LaInO(100) in P4/nmm, LaInO termination above LaInO by r2SCAN meta-GGA => surface energy 0.66 J/m²
CaSnTeO6(10-10) in P-31c, Sn (out of SnTe) termination above 2 O, 2 O, Te (out of SnTe) and 2 O by r2SCAN meta-GGA => surface energy 1.69 J/m²
NiPd3(100) in P4/mmm, a half layer of Pd termination above NiPd by r2SCAN meta-GGA => surface energy 1.86 J/m²
α-Ga2O3(10-11), O termination above Ga by r2SCAN meta-GGA => surface energy 1.65 J/m²